Simulation summary

Compound & Space group & Theory & Result \\
\hline
Zn$_3$Al & P4/mmm, #123 & r²SCAN & Zn 3d projected DOS at the Fermi level (states/eV per Zn atom) 0.010; Al 3p projected DOS at the Fermi level (states/eV per Al atom) 0.25 \\
Y$_2$Rh$_2$Cu$_{15}$ & R-3m, #166 & r²SCAN & Y 4d projected DOS at the Fermi level (states/eV per Y atom) 0.54; Rh 4d projected DOS at the Fermi level (states/eV per Rh atom) 0.93; Cu 3d projected DOS at the Fermi level (states/eV per Cu atom) 0.12 \\
Ba$_2$Pt$_4$Zn$_3$Ge & P-4m2, #115 & r²SCAN & Ba 5d projected DOS at the Fermi level (states/eV per Ba atom) 0.59; Pt 5d projected DOS at the Fermi level (states/eV per Pt atom) 0.39; Zn 3d projected DOS at the Fermi level (states/eV per Zn atom) 0.008; Ge 4s projected DOS at the Fermi level (states/eV per Ge atom) 0.032; Ge 4p projected DOS at the Fermi level (states/eV per Ge atom) 0.92 \\
BaCu4Zn9 & I4/mcm & r²SCAN & Ba 5d projected DOS at the Fermi level (states/eV per Ba atom) 0.90; Cu 3d projected DOS at the Fermi level (states/eV per Cu atom) 0.091; Zn 3d projected DOS at the Fermi level (states/eV per Zn atom) 0.008 \\
WMnRu2 & Fm-3m & r²SCAN & W 5d projected DOS at the Fermi level (states/eV per W atom) 0.18; Mn 3d projected DOS at the Fermi level (states/eV per Mn atom) 0.15; Ru 4d projected DOS at the Fermi level (states/eV per Ru atom) 0.22 \\
Ca$_3$Zn$_3$Ga$_2$ & Cmcm, #63 & r²SCAN & Ca 3d projected DOS at the Fermi level (states/eV per Ca atom) 0.52; Zn 3d projected DOS at the Fermi level (states/eV per Zn atom) 0.011; Ga 4s projected DOS at the Fermi level (states/eV per Ga atom) 0.030; Ga 4p projected DOS at the Fermi level (states/eV per Ga atom) 0.68 \\
Pd$_9$PtIn$_2$ & P4/mmm, #123 & r²SCAN & Pd 4d projected DOS at the Fermi level (states/eV per Pd atom) 1.03; Pt 5d projected DOS at the Fermi level (states/eV per Pt atom) 1.64; In 5s projected DOS at the Fermi level (states/eV per In atom) 0.094; In 5p projected DOS at the Fermi level (states/eV per In atom) 0.12 \\
LaCu$_3$ & Pmmn, #59 & r²SCAN & La 5d projected DOS at the Fermi level (states/eV per La atom) 1.28; La 4f projected DOS at the Fermi level (states/eV per La atom) 0.086; Cu 3d projected DOS at the Fermi level (states/eV per Cu atom) 0.10 \\
EuCd(OH)$_2$Cl$_2$ & P3m1, #156 & r²SCAN & Eu 5d projected DOS at the Fermi level (states/eV per Eu atom) 0.040; Eu 4f projected DOS at the Fermi level (states/eV per Eu atom) 2.26; Cd 4d projected DOS at the Fermi level (states/eV per Cd atom) 0.00; O 2p projected DOS at the Fermi level (states/eV per O atom) 0.015; H 1s projected DOS at the Fermi level (states/eV per H atom) 0.003; Cl 3p projected DOS at the Fermi level (states/eV per Cl atom) 0.018 \\
Sr4PtI4 & C2/m & r2SCAN+rVV10 & Sr 4d projected DOS at the Fermi level (states/eV per Sr atom) 0.29; Pt 5d projected DOS at the Fermi level (states/eV per Pt atom) 0.018; I 5p projected DOS at the Fermi level (states/eV per I atom) 0.030 \\
Pd$_2$Ag$_3$Au & Cmmm, #65 & r²SCAN & Pd 4d projected DOS at the Fermi level (states/eV per Pd atom) 0.28; Ag 4d projected DOS at the Fermi level (states/eV per Ag atom) 0.068; Au 5d projected DOS at the Fermi level (states/eV per Au atom) 0.056 \\
Hf3B3C & Cmcm & r²SCAN & Hf 5d projected DOS at the Fermi level (states/eV per Hf atom) 0.43; B 2p projected DOS at the Fermi level (states/eV per B atom) 0.077; C 2p projected DOS at the Fermi level (states/eV per C atom) 0.11 \\